DFT results

## Ga4N2PAs (Pm), Zn substituting for Ga (site 1 of 4), 1 in 16
vdW-DF3-opt2 results
N(E) within ~0.4 eV of E_F: 0.127 states/eV per atom

## hexagonal pentatitanium trisilicide (Ti5Si3) (P63/mcm), antimony substitutional on titanium (15-fold site), 1 out of 20
DFT-HSE06 results
N(E) within ~0.4 eV of E_F: 0.469 states/eV per atom

## BaZn2GaP (I4mm), neutral Ga-on-Zn antisite, 25-atom cell
WC results
N(E) within ~0.4 eV of E_F: 0.222 states/eV per atom

## tetragonal TaWGeSi3 (P4mm), niobium substitutional on tungsten, 1 out of 4
WC results
N(E) within ~0.4 eV of E_F: 0.253 states/eV per atom

## tetragonal CrAl3 (I4/mmm), antimony substitutional on chromium, 1 out of 8
DFT-HSE06 results
N(E) within ~0.4 eV of E_F: 0.263 states/eV per atom
spin polarization ratio near the Fermi energy: -4.11 %
M_tot per cell: 3.549 μ_B
maximum spin magnetic moment on a single atom: 3.582 μ_B

## hexagonal ZrTi6Sb6 (P6/mmm)
DFT-r2SCAN results
N(E) within ~0.4 eV of E_F: 0.522 states/eV per atom

## Sr2Au6Ge3 (P31m)
DFT-PBEsol results
N(E) within ~0.4 eV of E_F: 0.377 states/eV per atom

## Ge5Si2C9 (Pm), Li substituting for Si (next to 1 C), 12.5% Li
DFT-HSE06 results
N(E) within ~0.4 eV of E_F: 0.110 states/eV per atom

## tetragonal FePtPdCu (I-4m2)
DFT-r2SCAN results
N(E) within ~0.4 eV of E_F: 0.403 states/eV per atom
spin polarization ratio near the Fermi energy: -39.58 %
maximum spin magnetic moment on a single atom: 3.467 μ_B

## Pt2Si3 (P63/mmc), Fe substituting for Si (6-fold site), 16.7% Fe
MS2 results
N(E) within ~0.4 eV of E_F: 0.370 states/eV per atom
spin polarization ratio near the Fermi energy: 0.65 %
M_tot per cell: 2.994 μ_B
maximum spin magnetic moment on a single atom: 3.043 μ_B

## β-PdCu, tungsten substitutional on copper, 1 out of 16
AM05 results
N(E) within ~0.4 eV of E_F: 0.466 states/eV per atom

## tetragonal Sr2ZnGa4Al3 (P-4m2), neutral missing gallium atom (site 3 of 3), 30 atoms/cell
DFT-r2SCAN results
N(E) within ~0.4 eV of E_F: 0.265 states/eV per atom

## monoclinic CuBi2S4 (C2/m)
DFT-r2SCAN results
N(E) within ~0.4 eV of E_F: 0.435 states/eV per atom

## orthorhombic TaRuB (Pmma), hafnium substitutional on tantalum (11-fold site), 1 out of 12
r²SCAN+SOC results
remark: doubtful: the cells may differ in a second way, such as a distortion that only some of them made, so their differences needn't come from the stated change
N(E) within ~0.4 eV of E_F: 0.437 states/eV per atom

## cubic Fe2AlSi (Pm-3m), neutral iron-on-aluminum antisite (8-fold site), 32 atoms/cell
r²SCAN+rVV10 results
N(E) within ~0.4 eV of E_F: 0.680 states/eV per atom
spin polarization ratio near the Fermi energy: -26.00 %
M_tot per cell: 5.757 μ_B
maximum spin magnetic moment on a single atom: 2.639 μ_B

## A15 V3Ge (Pm-3n), neutral Ge vacancy, 32-atom cell
DFT-r2SCAN results
N(E) within ~0.4 eV of E_F: 1.237 states/eV per atom

## tetragonal dicobalt germanide (Co2Ge) (P4/nmm)
HLE17 results
N(E) within ~0.4 eV of E_F: 0.802 states/eV per atom
spin polarization ratio near the Fermi energy: -57.93 %
maximum spin magnetic moment on a single atom: 1.278 μ_B

## cubic FeIr3 (Pm-3m), platinum substitutional on iridium, 8.33% Pt-doped
DFT-r2SCAN results
N(E) within ~0.4 eV of E_F: 0.805 states/eV per atom
spin polarization ratio near the Fermi energy: 20.94 %

## triclinic Nb2W2S5Se3 (P1)
DFT-r2SCAN results
N(E) within ~0.4 eV of E_F: 0.363 states/eV per atom

## rhombohedral Hf2MoFe3 (R-3m), neutral molybdenum-on-hafnium antisite, 24 atoms/cell
DFT-PBEsol results
remark: not the ground state
N(E) within ~0.4 eV of E_F: 1.116 states/eV per atom
spin polarization ratio near the Fermi energy: -16.72 %
M_tot per cell: 7.626 μ_B
maximum spin magnetic moment on a single atom: 0.834 μ_B

## tetragonal VWIr2 (P4/mmm), neutral missing iridium atom, 32 atoms/cell
optB88-vdW results
N(E) within ~0.4 eV of E_F: 0.815 states/eV per atom

## rhombohedral Sc4PtCu2Al (R-3m), silver substitutional on copper, 1 out of 8
HSEsol results
N(E) within ~0.4 eV of E_F: 0.501 states/eV per atom

## tetragonal TaTi5In2 (I4/mmm)
DFT-PBEsol results
N(E) within ~0.4 eV of E_F: 1.302 states/eV per atom
highest Γ-point phonon frequency of the simulation cell: 251.3 cm-1
ΔH_mix relative to Ti3In (P4/mmm) and Ta3In (P4/mmm): -50.17 meV atom⁻¹

## tetragonal IrZnGa4 (I4/mcm), neutral zinc-on-gallium antisite, 24 atoms/cell
r²SCAN+SOC results
N(E) within ~0.4 eV of E_F: 0.404 states/eV per atom